hexagonal Cr3V5Ta4 (P-6m2, no. 187) | r2SCAN meta-GGA | formation enthalpy: -0.1 eV/atom
NpON (P4/nmm) | r2SCAN meta-GGA | formation enthalpy: -2.4 eV/atom
tetragonal SiO2N (I41/amd, no. 141) | r2SCAN meta-GGA | total magnetic moment per atom: 0.0 μB/atom
tetragonal TaCu2PN4 (I-4, no. 82) | HSE06 hybrid DFT | calculated minimum direct energy gap: 2.64 eV
monoclinic ZrI2 (Cm, no. 8) | r2SCAN+D3 | mass density: 5.74 g/cm^3 | energy relative to competing phases: 47 meV per atom
rhombohedral PtPb2TeO6 (R3, no. 146) | HSE06 hybrid DFT | calculated minimum direct energy gap: 0.90 eV
tetragonal Zn2Sr (I41/amd, no. 141) | r2SCAN meta-GGA | total magnetic moment per atom: 0.0 μB/atom
monoclinic CoFeSc4Si4 (Cm, no. 8) | r2SCAN meta-GGA | total magnetic moment per atom: 0.0 μB/atom